P42/nmc-phase HfO₂ whose cation sites are 12.5% Sc and whose anion sites are 6.25% F, zero external stress, random alloy modelled by one Hf₂₈Sc₄O₆₀F₄ SQS
functional: r²SCAN+rVV10
remark: the tetragonal cell is distorted, and is tetragonal only on average
volume per cation site: 33.16 Å3

Al₀.₈₃Sc₀.₁₇N:Lu (2.08 cat%), layered hexagonal structure with the layers fixed flat, zero external stress, random alloy modelled by one Al₃₉Sc₈LuN₄₈ SQS
functional: r²SCAN+rVV10
volume per cation site: 20.83 Å3
c/a axial ratio: 1.253

wurtzite AlN co-doped with Mg (8.33% of cation sites) and V (4.17% of cation sites), zero external stress, random alloy modelled by one Al₄₂Mg₄V₂N₄₈ SQS
functional: r²SCAN+rVV10
volume per cation site: 21.15 Å3
c/a axial ratio: 1.594
average internal parameter u: 0.3828

antipolar orthorhombic Pbca HfO₂ with a calcium cation fraction of 3.12% and a compensating oxygen-vacancy concentration of 1.56% of O sites, epitaxial constraint: polar phase (111), biaxial strain -3%, orientation of lowest energy for this phase, 1 SQS, Hf₃₁CaO₆₃
functional: r²SCAN+rVV10
volume per cation site: 32.03 Å3
average biaxial film stress σf (compressive negative): -12.4 GPa